Relaxed structures from a DFT study of Cu on In's site in InAl3P4 (P-43m)

They can include metastable forms and reference structures, such as a clean host or a free molecule. Learned potentials proposed many of the starting structures, and made any amorphous part.

A periodic cell (Al18CuIn5P24, charge -2), relaxed in r2SCAN with forces of up to 0.11 eV/Å left:
48
Lattice="-5.5794 -5.5794 5.5794 -5.5794 5.5794 5.5794 -5.5794 0 -11.1589" pbc="T T T"
P -6.909 -1.33 -9.826
Al -8.308 -0.041 -8.423
P -7.047 1.469 -7.038
Al -8.434 -2.851 -5.553
In -5.59 0.003 -5.59
Al -8.429 2.844 -5.633
P -9.829 -4.239 -4.249
P -7.053 -1.464 -4.131
P -9.705 1.466 -4.128
Al -11.136 -2.849 -2.858
Al -5.582 -2.776 -2.784
Al -8.377 0.006 -2.795
Al -11.208 2.843 -2.849
Al -2.724 0.046 -2.727
P -7.045 -4.131 -1.467
P -9.71 -1.471 -1.475
P -4.108 -1.453 -1.453
P -12.626 1.469 -1.477
P -7.029 1.456 -1.45
P -9.704 4.131 -1.473
Al -8.367 -2.783 -0.001
In -11.177 0.003 -0.031
In -5.557 0.002 0.019
Al -8.369 2.81 -0.003
P -12.624 -1.451 1.444
P -9.71 1.457 1.447
P -9.692 -4.13 1.463
P -7.023 -1.467 1.469
P -4.111 1.467 1.472
P -7.031 4.132 1.464
Al -14.01 0.046 2.719
Al -11.156 -2.777 2.78
Al -8.36 0.007 2.79
Al -5.53 2.842 2.842
Al -5.601 -2.852 2.85
P -9.681 -1.467 4.125
P -4.107 -1.459 4.108
P -7.03 1.464 4.125
P -6.908 -4.239 4.244
Al -8.303 -2.852 5.549
In -11.143 0.004 5.58
In -5.575 -0.015 5.575
Al -8.305 2.844 5.628
Cu -5.577 5.577 5.575
P -7.048 -1.455 7.041
P -9.687 1.467 7.032
Al -8.427 -0.041 8.418
P -9.826 -1.333 9.818

A periodic cell (Al18CuIn5P24), relaxed in r2SCAN:
48
Lattice="-5.5794 -5.5794 5.5794 -5.5794 5.5794 5.5794 -5.5794 0 -11.1589" pbc="T T T"
P -7.097 1.494 -7.004
Al -8.414 -2.893 -5.598
In -5.632 -0.006 -5.579
Al -8.408 2.91 -5.572
P -9.776 -4.345 -4.193
P -12.591 -1.493 -4.144
P -7.09 -1.505 -4.144
P -9.712 1.505 -4.143
Al -11.167 -2.892 -2.835
Al -13.903 0.012 -2.83
Al -8.387 0.004 -2.818
Al -2.808 -0.008 -2.812
Al -11.144 2.906 -2.842
P -9.7 -1.505 -1.51
P -4.157 -1.434 -1.473
P -7.041 1.439 -1.461
P -12.575 1.492 -1.52
P -7.019 -4.133 -1.446
P -15.338 -1.216 -1.397
P -9.696 4.146 -1.434
Al -8.369 -2.8 -0.001
In -11.136 -0.002 -0.049
In -5.598 -0.004 0.04
Al -8.366 2.781 -0.003
P -9.718 -4.135 1.444
P -1.398 -1.209 1.391
P -7.036 4.15 1.425
P -7.035 -1.504 1.505
P -12.579 -1.431 1.465
P -9.695 1.441 1.454
P -4.166 1.492 1.513
Al -5.569 -2.896 2.828
Al -11.145 -2.796 2.792
Al -13.927 -0.006 2.807
Al -8.351 0.005 2.811
Al -2.833 0.02 2.824
Al -11.172 2.78 2.781
Al -5.591 2.907 2.835
P -9.643 -1.507 4.137
P -4.142 -1.497 4.133
P -7.022 1.503 4.139
P -6.967 -4.345 4.194
Al -8.323 -2.893 5.593
In -11.1 -0.004 5.568
In -5.575 0.009 5.575
Al -8.324 2.911 5.564
Cu -5.577 5.574 5.574
P -9.635 1.493 7

A periodic cell (Al18CuIn5P24, atomic moments summing to 1.2 μB), relaxed in r2SCAN with forces of up to 0.13 eV/Å left:
48
Lattice="-5.5794 -5.5794 5.5794 -5.5794 5.5794 5.5794 -5.5794 0 -11.1589" pbc="T T T"
P -7.046 1.468 -7.025
Al -8.392 -2.829 -5.614
In -5.583 -0.004 -5.574
Al -8.379 2.844 -5.592
P -9.801 -4.253 -4.273
P -7.064 -1.478 -4.144
P -9.698 1.481 -4.142
Al -11.176 -2.851 -2.853
Al -11.153 2.871 -2.861
Al -13.945 0.007 -2.79
Al -8.377 0.001 -2.806
Al -2.768 -0.012 -2.738
P -7.054 -4.135 -1.486
P -9.701 -1.5 -1.502
P -4.153 -1.454 -1.451
P -12.591 1.495 -1.513
P -9.696 4.138 -1.467
P -15.321 -1.296 -1.358
P -7.037 1.446 -1.449
In -11.148 0.004 -0.055
Al -8.369 -2.803 -0.002
In -5.586 0.001 0.045
Al -8.366 2.797 -0.001
P -12.582 -1.449 1.441
P -1.41 -1.287 1.353
P -9.698 1.446 1.445
P -9.683 -4.136 1.481
P -7.034 -1.499 1.496
P -4.149 1.493 1.505
P -7.034 4.144 1.46
Al -13.968 -0.014 2.732
Al -5.564 -2.853 2.849
Al -11.148 -2.792 2.796
Al -8.359 0.002 2.801
Al -2.791 0.013 2.784
Al -11.17 2.786 2.775
Al -5.58 2.87 2.853
P -9.672 -1.478 4.134
P -4.121 -1.453 4.117
P -7.035 1.481 4.137
P -6.946 -4.251 4.276
Al -8.348 -2.825 5.608
In -11.147 -0.001 5.564
In -5.576 0.009 5.575
Al -8.352 2.846 5.585
Cu -5.575 5.496 5.568
P -7.033 -1.449 7.032
P -9.687 1.471 7.024

A periodic cell (Al18CuIn5P24, charge +2), relaxed in r2SCAN:
48
Lattice="-5.5794 -5.5794 5.5794 -5.5794 5.5794 5.5794 -5.5794 0 -11.1589" pbc="T T T"
P -6.41 -0.735 -9.352
Al -8.373 0.221 -8.315
P -7.111 1.56 -6.867
Al -8.077 -2.504 -5.984
In -11.126 0.005 -5.568
In -5.593 0.017 -5.545
Al -8.421 2.959 -5.528
P -9.675 1.489 -4.155
P -7.108 -1.504 -4.142
P -10.372 -4.907 -3.764
Al -11.297 -2.831 -2.778
Al -8.4 0.008 -2.799
Al -2.79 0.016 -2.828
Al -10.988 2.838 -2.779
Al -5.582 2.777 -2.776
P -12.531 1.462 -1.604
P -7.091 -4.142 -1.496
P -9.735 -1.513 -1.543
P -4.2 -1.427 -1.533
P -15.287 -1.224 -1.384
P -7.031 1.414 -1.449
P -9.652 4.04 -1.251
Al -8.412 -2.809 -0.036
In -11.136 -0.014 -0.032
In -5.588 -0.013 0.05
Al -8.298 2.701 0.099
P -7.051 -1.516 1.432
P -9.721 -4.115 1.456
P -12.586 -1.422 1.488
P -9.694 1.393 1.479
P -4.147 1.534 1.46
P -7.02 4.144 1.471
Al -11.202 2.729 2.733
Al -5.625 -2.866 2.763
Al -8.355 -0.067 2.773
Al -5.536 2.93 2.833
Al -13.956 -0.171 2.91
P -4.141 -1.407 3.991
P -6.987 -4.257 4.149
P -9.68 -1.488 4.116
P -6.965 1.433 4.066
Al -8.65 2.514 5.208
Al -8.341 -2.855 5.522
In -11.18 -0.037 5.523
P -7.027 -1.489 6.963
P -9.69 1.463 6.989
Al -8.343 -0.016 8.282
Cu -11.167 0.064 10.932

A periodic cell (Al18CuIn5P24, charge +2, atomic moments summing to 1.1 μB), relaxed in r2SCAN:
48
Lattice="-5.5794 -5.5794 5.5794 -5.5794 5.5794 5.5794 -5.5794 0 -11.1589" pbc="T T T"
P -6.407 -0.784 -9.359
Al -8.344 0.195 -8.313
P -7.154 1.575 -6.834
Al -8.116 -2.529 -5.932
In -11.134 0.008 -5.555
In -5.605 0.031 -5.534
Al -8.489 2.956 -5.493
P -7.109 -1.492 -4.126
P -9.718 1.49 -4.111
P -10.423 -4.808 -3.757
Al -8.414 0.006 -2.785
Al -2.734 -0.001 -2.835
Al -5.591 2.783 -2.783
Al -11.329 -2.817 -2.711
Al -11.017 2.846 -2.716
P -4.165 -1.424 -1.555
P -12.569 1.448 -1.562
P -7.083 -4.133 -1.495
P -9.742 -1.507 -1.511
P -7.033 1.419 -1.46
P -9.658 4.064 -1.249
Al -8.4 -2.807 -0.029
In -11.154 -0.019 -0.011
In -5.574 -0.018 0.007
Al -8.303 2.709 0.081
P -7.035 -1.499 1.414
P -4.105 1.482 1.418
P -6.994 4.126 1.439
P -9.7 -4.114 1.473
P -12.627 -1.41 1.495
P -9.694 1.397 1.472
Al -5.569 -2.813 2.722
Al -11.192 2.735 2.733
Al -8.356 -0.072 2.76
Al -5.528 2.851 2.757
Al -13.997 -0.121 2.898
P -4.132 -1.394 4.013
P -6.953 1.41 4.038
P -6.892 -4.224 4.11
P -9.658 -1.51 4.111
Al -8.593 2.54 5.196
Al -8.297 -2.853 5.533
In -11.159 -0.033 5.504
P -7.031 -1.476 6.994
P -9.665 1.482 6.958
Al -8.373 -0.004 8.286
P -9.784 -1.288 9.7
Cu -11.168 -0.016 10.943

A periodic cell (Al18CuIn5P24, charge +4), relaxed in r2SCAN with forces of up to 0.12 eV/Å left:
48
Lattice="-5.5794 -5.5794 5.5794 -5.5794 5.5794 5.5794 -5.5794 0 -11.1589" pbc="T T T"
P -7.074 1.483 -7.03
Al -8.355 -2.8 -5.645
In -5.602 -0.011 -5.583
Al -8.354 2.833 -5.531
P -9.73 -4.309 -4.282
P -7.067 -1.478 -4.147
P -12.61 -1.446 -4.111
P -9.683 1.475 -4.127
Al -11.078 2.898 -2.868
Al -11.199 -2.864 -2.845
Al -13.908 0.043 -2.783
Al -8.367 -0.042 -2.792
Al -2.838 -0.048 -2.788
Al -5.549 2.759 -2.769
P -7.038 -4.138 -1.478
P -9.683 -1.538 -1.511
P -4.187 -1.447 -1.455
P -12.551 1.542 -1.526
P -7.059 1.458 -1.455
P -9.69 4.168 -1.455
P -15.333 -1.26 -1.292
In -11.13 -0.022 -0.08
Al -8.368 -2.847 -0.004
Al -8.367 2.808 -0.007
In -5.606 -0.019 0.066
P -1.416 -1.271 1.3
P -12.541 -1.442 1.45
P -7.048 4.176 1.444
P -9.7 -4.138 1.47
P -7.046 -1.536 1.498
P -9.669 1.462 1.457
P -4.187 1.542 1.526
Al -5.545 -2.865 2.834
Al -13.896 -0.054 2.78
Al -8.363 -0.047 2.783
Al -2.824 0.042 2.778
Al -11.191 2.759 2.763
Al -5.663 2.905 2.858
P -9.664 -1.486 4.136
P -4.124 -1.457 4.104
P -7.05 1.473 4.121
P -7.015 -4.304 4.282
Al -8.375 2.826 5.526
Cu -5.584 -5.526 5.576
Al -8.376 -2.798 5.646
In -11.125 -0.01 5.566
In -5.575 0.003 5.572
P -9.665 1.479 7.03

A periodic cell (Al18CuIn5P24, charge -1, atomic moments summing to 0.6 μB), relaxed in r2SCAN with forces of up to 0.10 eV/Å left:
48
Lattice="-5.5794 -5.5794 5.5794 -5.5794 5.5794 5.5794 -5.5794 0 -11.1589" pbc="T T T"
P -7.073 1.479 -7.023
Al -8.425 -2.872 -5.575
In -5.613 -0.002 -5.586
Al -8.414 2.877 -5.603
P -9.798 -4.29 -4.214
P -12.605 -1.476 -4.13
P -7.07 -1.487 -4.139
P -9.71 1.488 -4.138
Al -11.148 -2.872 -2.843
Al -5.586 -2.788 -2.79
Al -8.381 0.006 -2.811
Al -2.768 0.019 -2.776
Al -11.176 2.877 -2.846
P -7.03 -4.131 -1.455
P -9.702 -1.485 -1.494
P -4.132 -1.442 -1.465
P -7.035 1.446 -1.454
P -12.599 1.483 -1.499
P -9.7 4.135 -1.451
Al -8.369 -2.792 -0.001
In -11.156 -0.001 -0.042
In -5.577 -0.003 0.032
Al -8.367 2.795 -0.001
P -1.371 -1.272 1.364
P -7.032 4.141 1.444
P -9.709 -4.133 1.451
P -7.031 -1.485 1.488
P -12.604 -1.437 1.457
P -9.702 1.446 1.451
P -4.139 1.48 1.491
Al -5.588 -2.875 2.839
Al -11.152 -2.787 2.785
Al -13.968 0.02 2.77
Al -8.355 0.006 2.805
Al -2.786 -0.01 2.782
Al -5.557 2.877 2.836
P -9.665 -1.488 4.131
P -4.128 -1.479 4.122
P -7.024 1.488 4.131
P -6.945 -4.291 4.215
Al -8.313 -2.871 5.571
In -11.12 0.001 5.574
In -5.577 -0.003 5.575
Al -8.319 2.877 5.594
Cu -5.573 5.573 5.572
P -9.661 1.479 7.019
Al -8.37 -0.015 8.371
P -9.784 -1.28 9.785

A periodic cell (Al18CuIn5P24, charge +1, atomic moments summing to 0.6 μB), relaxed in r2SCAN with forces of up to 0.14 eV/Å left:
48
Lattice="-5.5794 -5.5794 5.5794 -5.5794 5.5794 5.5794 -5.5794 0 -11.1589" pbc="T T T"
Al -8.412 0.033 -8.324
P -7.078 1.49 -7.001
Al -8.4 -2.859 -5.622
In -5.611 -0.008 -5.564
Al -8.386 2.886 -5.559
P -9.802 -4.309 -4.238
P -12.594 -1.471 -4.141
P -7.088 -1.498 -4.145
P -9.71 1.503 -4.144
Al -11.188 -2.869 -2.835
Al -8.385 0 -2.816
Al -2.797 -0.033 -2.784
Al -5.566 2.779 -2.777
Al -11.131 2.892 -2.84
P -7.042 -4.134 -1.475
P -9.698 -1.508 -1.51
P -4.168 -1.441 -1.466
P -7.043 1.439 -1.455
P -12.583 1.496 -1.526
P -15.313 -1.229 -1.396
P -9.697 4.147 -1.44
In -11.135 0.003 -0.057
Al -8.368 -2.807 -0.002
In -5.598 0.001 0.047
Al -8.367 2.783 -0.002
P -1.422 -1.221 1.392
P -7.035 4.154 1.432
P -9.696 -4.134 1.47
P -7.034 -1.507 1.504
P -12.568 -1.435 1.457
P -9.691 1.439 1.451
P -4.158 1.496 1.518
Al -5.551 -2.87 2.829
Al -13.939 -0.033 2.778
Al -8.349 0.001 2.809
Al -11.172 2.777 2.77
Al -5.605 2.892 2.829
P -9.647 -1.499 4.135
P -4.14 -1.474 4.132
P -7.024 1.503 4.14
P -6.945 -4.309 4.241
Al -8.338 -2.858 5.615
In -11.118 -0.004 5.554
In -5.576 0.018 5.575
Al -8.345 2.887 5.553
Cu -5.574 5.466 5.571
P -9.656 1.49 7.001
Al -8.323 0.024 8.317

A periodic cell (Al18CuIn5P24, charge +1, atomic moments summing to 1.7 μB), relaxed in r2SCAN with forces of up to 0.12 eV/Å left:
48
Lattice="-5.5794 -5.5794 5.5794 -5.5794 5.5794 5.5794 -5.5794 0 -11.1589" pbc="T T T"
Al -8.345 0.035 -8.385
P -7.052 1.481 -7.012
Al -8.39 -2.81 -5.619
In -5.588 -0.004 -5.563
Al -8.395 2.83 -5.55
P -9.807 -4.23 -4.239
P -7.064 -1.484 -4.137
P -12.629 -1.437 -4.107
P -9.694 1.454 -4.123
Al -11.191 -2.817 -2.82
Al -8.362 -0.012 -2.791
Al -2.768 -0.018 -2.763
Al -11.122 2.834 -2.83
Al -5.572 2.781 -2.784
P -7.051 -4.133 -1.485
P -9.695 -1.495 -1.49
P -4.141 -1.449 -1.457
P -12.6 1.489 -1.496
P -9.702 4.138 -1.454
P -7.034 1.449 -1.449
P -15.381 -1.333 -1.349
Al -8.366 -2.808 -0.003
In -11.148 -0.005 -0.045
In -5.585 -0.003 0.032
Al -8.367 2.791 -0.003
P -1.362 -1.337 1.349
P -12.592 -1.445 1.449
P -9.701 1.449 1.444
P -7.033 4.143 1.444
P -9.684 -4.132 1.477
P -7.035 -1.492 1.481
P -4.139 1.49 1.494
Al -5.548 -2.818 2.812
Al -13.966 -0.02 2.756
Al -8.372 -0.014 2.784
Al -11.166 2.781 2.776
Al -5.618 2.836 2.824
P -9.669 -1.489 4.127
P -4.106 -1.442 4.1
P -7.042 1.452 4.119
P -6.931 -4.23 4.235
Al -8.34 2.828 5.546
Cu -5.58 -5.577 5.58
Al -8.344 -2.812 5.616
In -11.141 -0.005 5.552
In -5.576 0.007 5.575
P -9.686 1.478 7.01
Al -8.39 0.035 8.38

A periodic cell (Al18CuIn5P24, charge +3, atomic moments summing to 0.6 μB), relaxed in r2SCAN:
48
Lattice="-5.5794 -5.5794 5.5794 -5.5794 5.5794 5.5794 -5.5794 0 -11.1589" pbc="T T T"
P -6.395 -0.753 -9.287
Al -8.391 0.221 -8.306
P -7.128 1.574 -6.842
Al -8.073 -2.487 -5.967
In -11.135 0.014 -5.56
In -5.592 0.034 -5.506
Al -8.462 2.966 -5.503
P -7.107 -1.492 -4.125
P -9.689 1.489 -4.139
P -10.444 -4.854 -3.695
Al -8.401 0.014 -2.789
Al -2.746 -0.007 -2.828
Al -5.582 2.781 -2.772
Al -11.332 -2.774 -2.726
Al -10.983 2.812 -2.734
P -12.553 1.461 -1.582
P -7.079 -4.125 -1.502
P -9.733 -1.501 -1.525
P -4.176 -1.413 -1.54
P -7.033 1.425 -1.455
P -9.656 4.074 -1.25
Al -8.4 -2.804 -0.033
In -11.134 -0.004 -0.017
In -5.586 -0.014 0.026
Al -8.298 2.711 0.087
P -7.043 -1.504 1.42
P -4.126 1.517 1.431
P -7.001 4.142 1.445
P -9.688 -4.104 1.484
P -12.597 -1.412 1.484
P -9.691 1.405 1.476
Al -5.577 -2.818 2.721
Al -11.185 2.744 2.733
Al -8.351 -0.065 2.76
Al -5.55 2.879 2.778
Al -13.944 -0.141 2.899
P -4.136 -1.395 4.007
P -6.956 1.419 4.046
P -6.899 -4.225 4.135
P -9.658 -1.498 4.11
Al -8.631 2.514 5.178
Al -8.312 -2.838 5.539
In -11.164 -0.033 5.505
P -7.04 -1.461 6.987
P -9.676 1.485 6.962
Al -8.372 0.014 8.278
P -9.773 -1.246 9.729
Cu -11.189 -0.021 10.98

A periodic cell (Al36CuIn11P48, charge -2), relaxed in r2SCAN:
96
Lattice="5.5794 11.1589 5.5794 5.5794 5.5794 -11.1589 -5.5794 11.1589 -5.5794" pbc="T T T"
P 1.45 15.279 -12.632
Al 2.777 13.951 -11.173
In 0.001 16.743 -11.184
Al 2.792 19.53 -11.17
P 4.125 9.688 -9.707
P 1.456 12.611 -9.702
P -1.45 15.284 -9.713
P 4.128 15.275 -9.71
P 1.461 18.194 -9.7
P 4.131 20.857 -9.707
P 7.035 23.786 -9.701
Al 5.62 8.301 -8.436
Al 2.792 11.139 -8.378
Al -0.014 13.936 -8.365
Al 5.596 13.956 -8.359
Al 2.793 16.728 -8.37
Al 5.594 19.529 -8.365
Al 2.794 22.315 -8.367
Al 5.533 25.163 -8.433
P 4.117 7.035 -7.057
P 7.027 9.686 -7.053
P 1.444 9.704 -7.029
P -1.478 12.614 -7.042
P 4.119 12.614 -7.043
P 1.445 15.283 -7.031
P 7.055 15.278 -7.029
P 4.119 18.195 -7.039
P 7.051 20.848 -7.021
P 1.454 20.859 -7.029
P 4.124 23.784 -7.047
Al 2.793 8.357 -5.592
In -0.026 11.165 -5.578
In 5.602 11.163 -5.589
Al 2.79 13.947 -5.579
In -0.01 16.742 -5.557
In 5.602 16.739 -5.582
Al 2.794 19.525 -5.565
Al 8.432 19.458 -5.618
In 5.571 22.311 -5.589
Al -2.857 13.879 -5.537
Al 8.436 14.006 -5.53
P -4.244 12.493 -4.243
P 9.823 15.397 -4.242
P 1.456 7.032 -4.123
P -1.474 9.7 -4.13
P 4.128 9.704 -4.134
P 1.459 12.615 -4.117
P 7.051 12.621 -4.124
P -1.475 15.266 -4.132
P 4.13 15.28 -4.126
P 1.455 18.201 -4.107
P 7.051 18.187 -4.12
P 4.117 20.867 -4.111
Al -2.858 11.193 -2.858
Al 8.432 16.684 -2.853
Al 2.779 5.559 -2.786
Al -0.016 8.372 -2.802
Al 5.579 8.368 -2.788
Al 2.789 11.148 -2.786
Al -0.013 13.95 -2.787
Al 5.592 13.945 -2.785
Al -2.776 16.733 -2.775
Al 2.792 16.736 -2.785
Al 5.582 19.513 -2.801
Al 0.048 19.586 -2.723
Al 2.724 22.264 -2.727
P 1.453 4.107 -1.453
P -1.464 7.03 -1.463
P 4.114 7.034 -1.46
P 1.448 9.695 -1.451
P -1.477 12.606 -1.475
P 4.119 12.615 -1.458
P 7.047 15.287 -1.462
P -1.459 18.212 -1.459
P 4.11 18.206 -1.455
P 1.451 15.277 -1.45
P 1.337 20.977 -1.336
In -0.001 5.566 -0.001
Al 2.799 8.376 0.017
In 0 11.181 0.001
In 5.577 11.159 0.023
Al 8.358 13.935 0.003
Al 2.792 13.95 0.015
In 5.569 16.732 -0.008
In -0.001 16.763 -0.001
Al 2.723 19.583 -0.045
Cu 0 22.312 0.001
P 1.461 7.03 1.462
P 4.129 9.699 1.475
P 1.475 12.606 1.475
P 7.039 12.609 1.472
P 4.137 15.269 1.471
Al 2.776 16.73 2.776
Al 2.858 11.195 2.86
Al 5.54 13.879 2.854
P 4.244 12.496 4.244

A periodic cell (Al36CuIn11P48, atomic moments summing to 1.2 μB), relaxed in r2SCAN with forces of up to 0.11 eV/Å left:
96
Lattice="5.5794 11.1589 5.5794 5.5794 5.5794 -11.1589 -5.5794 11.1589 -5.5794" pbc="T T T"
Al 0.015 13.994 -13.989
P 1.462 15.281 -12.608
P 4.112 23.775 -12.622
In -0.019 11.177 -11.158
Al 2.79 13.947 -11.154
In -0.002 16.738 -11.164
Al 2.783 19.526 -11.169
In 5.579 22.335 -11.155
P 4.124 9.689 -9.721
P 1.456 12.613 -9.695
P 7.038 12.618 -9.697
P -1.453 15.28 -9.7
P 4.125 15.289 -9.703
P 1.452 18.197 -9.704
P 7.037 18.206 -9.694
P 4.118 20.867 -9.714
Al 2.827 5.593 -8.422
Al 5.574 8.304 -8.433
Al -0.008 8.375 -8.366
Al 2.794 11.143 -8.376
Al 0.003 13.954 -8.359
Al 5.58 13.954 -8.368
Al 2.785 16.743 -8.366
Al 5.572 19.537 -8.369
Al 2.79 22.329 -8.381
Al 8.37 22.307 -8.364
Al -2.832 11.173 -8.316
Al 8.387 16.775 -8.337
P 7.023 9.669 -7.073
P 4.124 23.802 -7.062
P 4.123 7.033 -7.044
P 1.46 9.698 -7.034
P -1.451 12.618 -7.029
P 4.117 12.618 -7.043
P 1.451 15.298 -7.017
P 7.029 15.299 -7.041
P 4.104 18.213 -7.03
P 1.45 20.881 -7.036
P 7.032 20.855 -7.021
P 9.771 18.087 -6.94
Al 2.792 2.797 -5.584
In 0.005 5.586 -5.583
Al -2.812 8.409 -5.561
Al 2.8 8.368 -5.582
In 0.008 11.161 -5.576
In 5.598 11.163 -5.607
Al -2.833 13.892 -5.574
Al 2.789 13.953 -5.574
Al 8.412 14.007 -5.598
In 5.572 16.751 -5.584
Al 2.77 19.544 -5.566
Al 8.393 19.489 -5.607
In -0.013 16.752 -5.549
P -4.198 12.457 -4.213
P 9.834 15.396 -4.237
P 1.473 7.027 -4.118
P -1.431 9.699 -4.113
P 4.14 9.714 -4.132
P 1.464 12.617 -4.116
P 7.061 12.644 -4.148
P -1.479 15.255 -4.127
P 4.118 15.298 -4.123
P 1.439 18.231 -4.08
P 7.028 18.205 -4.127
P 4.092 20.878 -4.098
Al 2.792 5.562 -2.776
Al 0.017 8.363 -2.783
Al 5.582 8.374 -2.788
Al -2.801 11.15 -2.811
Al 2.799 11.158 -2.786
Al -0.002 13.947 -2.786
Al 5.584 13.957 -2.804
Al -2.795 16.724 -2.795
Al 2.782 16.749 -2.776
Al -0.012 19.593 -2.723
P -1.456 7.038 -1.456
P 4.123 7.04 -1.451
P -1.467 12.614 -1.468
P 4.131 12.627 -1.461
P 7.053 15.292 -1.483
P 1.446 4.107 -1.446
P 1.466 9.705 -1.445
P 1.451 15.286 -1.449
P 4.106 18.216 -1.444
P 1.36 20.977 -1.296
Cu -0.024 0.059 -0.037
In 0.002 5.581 0.001
Al 2.8 8.377 0.016
In 0.001 11.171 0
In 5.576 11.171 0.011
Al 2.792 13.953 0.006
P 4.122 9.724 1.472
P 7.033 12.626 1.466
P 4.139 15.268 1.468
P 1.469 18.194 1.467
Al 5.556 13.902 2.836

A periodic cell (Al36CuIn11P48, charge -1, atomic moments summing to 0.6 μB), relaxed in r2SCAN:
96
Lattice="5.5794 11.1589 5.5794 5.5794 5.5794 -11.1589 -5.5794 11.1589 -5.5794" pbc="T T T"
P 1.358 18.024 -15.355
Al -0.014 14.025 -13.998
Al 2.769 16.742 -13.966
P 4.119 12.607 -12.617
P 1.462 15.281 -12.603
In 5.578 11.141 -11.158
Al 2.79 13.942 -11.156
In 0.003 16.748 -11.165
In 5.579 16.75 -11.157
Al 2.792 19.536 -11.165
P 4.128 9.677 -9.708
P 1.463 12.608 -9.694
P 7.037 12.609 -9.699
P -1.448 15.281 -9.708
P 4.125 15.283 -9.703
P 1.464 18.203 -9.697
P 4.126 20.876 -9.71
Al 5.595 8.293 -8.418
Al 2.796 11.133 -8.372
Al -0.002 13.943 -8.363
Al 5.585 13.952 -8.365
Al 2.789 16.736 -8.364
Al 5.586 19.541 -8.37
Al 2.794 22.333 -8.372
P 7.028 9.683 -7.059
P 4.128 23.808 -7.062
P 4.111 7.04 -7.032
P 1.448 9.702 -7.024
P -1.463 12.613 -7.044
P 4.118 12.615 -7.042
P 1.446 15.291 -7.023
P 7.034 15.293 -7.04
P 4.115 18.209 -7.043
P 1.452 20.875 -7.035
P 7.051 20.85 -7.024
P 9.783 18.049 -6.939
Al -2.838 8.442 -5.603
Al 2.791 8.368 -5.574
In -0.01 11.168 -5.574
In 5.607 11.174 -5.592
Al -2.854 13.859 -5.558
Al 2.789 13.952 -5.577
Al 8.433 14.041 -5.562
In -0.018 16.745 -5.553
In 5.586 16.753 -5.584
Al 2.786 19.536 -5.574
Al 8.415 19.459 -5.605
In 5.579 22.329 -5.597
P 9.805 15.454 -4.201
P 1.463 7.028 -4.111
P -1.45 9.701 -4.118
P 4.137 9.716 -4.13
P 1.459 12.623 -4.114
P 7.068 12.654 -4.135
P -1.489 15.254 -4.131
P 4.123 15.293 -4.127
P 1.444 18.222 -4.1
P 7.033 18.201 -4.116
P 4.122 20.873 -4.129
Al 2.784 5.552 -2.779
Al -0.002 8.364 -2.789
Al 5.58 8.373 -2.787
Al 2.792 11.158 -2.787
Al -0.008 13.957 -2.785
Al 5.585 13.959 -2.792
Al -2.782 16.738 -2.78
Al 8.388 16.729 -2.813
Al 2.786 16.752 -2.786
Al 5.573 19.529 -2.793
Al 2.76 22.292 -2.766
Al 0.027 19.613 -2.734
P 4.114 7.035 -1.458
P 1.454 9.703 -1.454
P -1.465 12.618 -1.463
P 4.117 12.63 -1.463
P 1.449 15.296 -1.451
P 7.035 15.294 -1.457
P -1.457 18.228 -1.461
P 4.1 18.22 -1.45
P 1.447 4.093 -1.448
P 1.373 21.013 -1.357
Al 2.791 8.372 0.008
In 5.573 11.173 0.01
Al 8.364 13.949 -0.002
Al 2.788 13.961 0.009
In 5.564 16.747 0.003
In -0.001 16.777 0
P 4.119 9.71 1.457
P 1.46 12.621 1.462
P 7.043 12.616 1.459
P 4.137 15.266 1.477
P 1.46 18.222 1.457
Al 2.817 11.185 2.816
Al 5.551 13.87 2.844
Al 2.78 16.734 2.781
Cu 5.581 11.159 5.569
